AlTa4C3 (P6_3/mmc), F-for-C substitution (site 2 of 2), doped with 4.17% fluorine; PBEsol; density of electronic states g(E) within roughly 0.4 eV on either side of the Fermi level 0.318 states/eV per atom
Sn3Ag2SiAs6 (P1); PBEsol; aggregate shear-wave velocity VS 1.962 km s⁻¹; Debye temperature from elastic wave velocities 221.6 K
V3ZrC4 (11-20) (R-3m), slab thickness = 4.5 Å; LDA (remark: doubtful: it includes the strain energy of another functional's geometry); surface formation energy 3.61 J/m²
MnMg2IBr5 (Cm); rVV10; formation enthalpy -1.46 eV atom⁻¹
Zr5FePt2 (Pbam), (100) surface, 7.2 Å film; PBEsol; work function Φ 3.25 eV
Sc2Y3SiTe5 (C2/m); PBEsol; formation enthalpy -1.26 eV atom⁻¹
Co3Si (100) (I4/mmm), slab thickness = 3.5 Å; PBEsol+DMFT; calculated bandgap 0.00 eV [observed: bulk Co3Si (phase not stated): band gap 0 eV (metallic, no gap)]
Ag4Pd2Ba (I4/mmm), neutral vacancy on the Ba sublattice, supercell of 28 atoms; r2SCAN; density of electronic states g(E) within roughly 0.4 eV on either side of the Fermi level 0.348 states/eV per atom